crystal & symmetry & functional & formation energy [eV/atom] \\
\hline
LaTeF & P4/nmm, tetragonal & r²SCAN+rVV10 & -3.06 \\
Cu4SiTe4 & Pnma, orthorhombic & DFT (r2SCAN) & -0.04 \\
ScInHfSe4 & P2_1/m, monoclinic & r²SCAN+rVV10 & -1.42 \\
Cu24Al7Sb & Pm-3m & DFT (r2SCAN) & -0.14 \\
LaGa3Te6 & I4/mcm, tetragonal & r²SCAN+rVV10 & -0.70 \\
Ca16YCu31O64 & P1, triclinic & r²SCAN+U & -1.53 \\
YNb2O6 & Pmc2_1, orthorhombic & DFT (r2SCAN) & -3.17 \\
SnMoO4F2 & P-1 & r²SCAN+rVV10 & -2.22 \\